Computed values

Crystal	Case	Theory	Remark	Segregation energy from an interstitial site in bulk Ru (negative if bound) (most stable site) [eV]
C at the Ru(0001)/O-terminated α-quartz SiO2(0001) coincidence interface	areal solute density 1/0.82 nm⁻², commensurate 13:4 surface cells, θ = 13.9°, ε(SiO2) = -0.9%, -0.9%	RPBE	not checked against measurements; an idealized interface, with no sites tried inside the SiO2	-1.28